Compound  Symmetry  Theory  Theoretical excess of the least direct gap over the band gap by DD-RSH-CAM [eV]
RbGeI3  R3c, #161  DD-RSH-CAM with spin-orbit coupling  0.02
CaAl2As2  P63/mmc  DD-RSH-CAM with spin-orbit coupling  1.07
Ga3AsSe2  P3m1, #156  DD-RSH-CAM with spin-orbit coupling  0.00
GaSe  P-6m2, #187  DD-RSH-CAM with spin-orbit coupling  0.05
ZnNaP  P4/nmm, #129  DD-RSH-CAM with spin-orbit coupling  0.00
Li2NaSb  I-4m2, #119  DD-RSH-CAM with spin-orbit coupling  0.40
KICl2  Pnnm, #58  DD-RSH-CAM with spin-orbit coupling  0.19
rhombohedral USrO4  -  DD-RSH-CAM with spin-orbit coupling  0.31